Computed values

O₂Te (P-1, no. 2)
functional: r2SCAN+rVV10
C45: -1.4 GPa
C46: 16.5 GPa
C56: 1.8 GPa

HfScZn (I4mm, no. 107)
functional: r²SCAN
absolute value of the nuclear quadrupole coupling constant of hafnium: 375 MHz
highest NQR transition frequency for Hf: 80.3 MHz
main component Vzz of the EFG tensor at Zn: -3.17 ×10²¹ V/m²
EFG asymmetry parameter η at the Zn site: 0.00
absolute value of the nuclear quadrupole coupling constant of zinc: 9.34 MHz
highest NQR transition frequency for Zn: 2.80 MHz

Ba₂In₃SnZn₄ (P-4m2, no. 115)
functional: r²SCAN
Ba 5d PDOS at EF (states/eV/Ba atom): 0.56
Zn 3d PDOS at EF (states/eV/Zn atom): 0.012
In 5s PDOS at EF (states/eV/In atom): 0.063
In 5p PDOS at EF (states/eV/In atom): 0.60
Sn 5s PDOS at EF (states/eV/Sn atom): 0.067
Sn 5p PDOS at EF (states/eV/Sn atom): 0.48

C₁₄H₁₅ClHg₂I₂N₂OS (P-1, no. 2)
functional: r2SCAN+rVV10
occupation n_5p per I atom: 5.5
centre of gravity of the occupied I 5p states with respect to the top of the valence band: -0.88 eV
occupation n_3p per Cl atom: 5.6
centre of gravity of the occupied Cl 3p states with respect to the top of the valence band: -2.24 eV

Ru₃Se₈ (R-3, no. 148)
functional: r²SCAN
Ru 4d PDOS at EF (states/eV/Ru atom): 0.83
Se 4p PDOS at EF (states/eV/Se atom): 0.35

Rb2CuAuF6 (I4/mmm)
functional: r²SCAN
net spin moment: 0.0 μB per atom

Ca2RuSn2 (C2/m)
functional: r²SCAN
Fermi-level DOS including spin-orbit effects: 0.66 per eV per atom

Cr₃Ge₂Mo₃ (Pmm2, no. 25)
functional: r²SCAN
ρ × λ (worst axis): 14.2 ×10⁻¹⁶ Ω m²
spin polarisation of the current: 7 %

O₂Sb (Pnna, no. 52)
functional: r²SCAN
VB1–VB2 splitting: 0.00 eV

C₂₀H₁₈O₈ (P-1, no. 2)
functional: r2SCAN+rVV10
first-neighbor distance r(H–O): 1.01 Å
first-neighbor distance r(C–H): 1.08 Å
first-neighbor distance r(C–O): 1.23 Å

Cl₆ThTl₂ (P2₁/c, no. 14)
functional: r2SCAN+rVV10
cell volume per atom: 31 Å3/atom

AsCrMn (P-62m, no. 189)
functional: r²SCAN
formation enthalpy: -0.3 eV/atom